Computed values

* CdZnTe2 (space group I-42d), Sb on Te's site: r2SCAN+rVV10, against HSE06's band edges acceptor level position above E_v 0.42 eV, distance of the deepest charge transition level from the closer band edge 0.42 eV
* Ge2As2Se5 (space group P-3m1), Fe on As's site: r2SCAN+rVV10, against HSE06's band edges acceptor level position above E_v 0.06 eV, distance of the deepest charge transition level from the closer band edge 0.29 eV
* YScO3 (yttrium scandate) (space group Ibca), interstitial aluminum atom: r2SCAN, against HSE06's band edges acceptor level position above E_v 4.91 eV, distance of the deepest charge transition level from the closer band edge 1.55 eV
* wurtzite InSb (space group P63mc), Ge on Sb's site: a hydrogen-like model (on r2SCAN+rVV10's band mass) (remark: a hydrogen-like estimate) acceptor level position above E_v 0.03 eV, distance of the deepest charge transition level from the closer band edge 0.03 eV
* ordered Hg0.25Zn0.75Se (space group Pmn2_1), antimony atom occupying a selenium lattice site: r2SCAN+rVV10, against HSE06's band edges acceptor level position above E_v 0.71 eV, distance of the deepest charge transition level from the closer band edge 0.71 eV
* Ca4Bi2O (space group I4/mmm), Cu on Ca's site: a hydrogen-like model (on r2SCAN+rVV10's band mass) (remark: a hydrogen-like estimate) acceptor level position above E_v 0.01 eV, distance of the deepest charge transition level from the closer band edge 0.01 eV
* Cu4Mo5O17 (space group P-1), phosphorus atom occupying a molybdenum lattice site: r2SCAN, against HSE06's band edges acceptor level position above E_v 0.35 eV, distance of the deepest charge transition level from the closer band edge 0.35 eV
* Sr3Ga2O6 (space group I4/mmm), magnesium atom occupying a gallium lattice site: r2SCAN, against HSE06's band edges acceptor level position above E_v 0.60 eV, distance of the deepest charge transition level from the closer band edge 0.60 eV
* ordered Mg0.5Zn0.5Te (space group P-4m2), phosphorus atom occupying a tellurium lattice site: r2SCAN+rVV10, against HSE06's band edges acceptor level position above E_v 0.58 eV, distance of the deepest charge transition level from the closer band edge 0.58 eV
* BaGa(BO3)F2 (space group P6_3/m), cesium atom occupying a barium lattice site: r2SCAN, against HSE06's band edges acceptor level position above E_v 1.48 eV, distance of the deepest charge transition level from the closer band edge 1.48 eV, defect emission peak energy 4.30 eV, classical capture barrier 3.23 eV
* Ag2Ga2Te3S (space group C2), Co on Ga's site: r2SCAN+rVV10, against HSE06's band edges acceptor level position above E_v 0.32 eV, distance of the deepest charge transition level from the closer band edge 0.32 eV
* Sr2GeO4 (strontium orthogermanate) (space group Pna2_1), bismuth atom occupying a germanium lattice site: r2SCAN, against HSE06's band edges acceptor level position above E_v 2.89 eV, distance of the deepest charge transition level from the closer band edge 2.58 eV